Simulation summary

Calculations on rhombohedral La7Y24InO48 in R-3 with DFT-HSE06 yield a calculated band gap of 5.2 eV.
Calculations on monoclinic Li3Sc(BO3)2 in P21/c with DFT-HSE06 yield a calculated band gap of 6.7 eV.